Within r2SCAN ΔSCF on r2SCAN+rVV10 geometries, a C atom (in a molecule with no bond to the surface; bonded to 3 F and C) of intact adsorbed CF3COOH on a-SiO2 (4.1 OH/nm²) (coverage 0.69 × 10¹⁴ cm⁻²) (remark: its lab check passed, but had no case like this; one small patch, and a learned potential made the glass; the surface is metastable, as it has a lower form) is found to have a C 1s binding energy (referenced to the vacuum level of the adsorbate-free surface, calibrated to one measured line) of 298.27 eV.